Crystal, Case, Theory, Remark, Initial-state O 1s binding energy relative to the average for oxygen in the defect-free film [eV], Initial-state O 1s core-level shift (CLS) from the same atom's binding energy in the pristine structure [eV]
"amorphous multicomponent oxide with In, Ga and Zn cations in a mole ratio of 3:1:1", "O atom (bonded to 2 In and 1 Ga; 3.26 Å from the defect) at an O vacancy (charge +2; the missing O was bonded to 3 In; nearest metals In at 2.2 Å, In at 2.5 Å, In at 3.1 Å, Ga at 3.5 Å and In at 3.5 Å)", r2SCAN, "not checked against measurements; a learned potential made the glass; without the cell's charged background, about 0.2 eV higher per unit of positive charge; with the core hole its sign may differ", -0.10, -0.06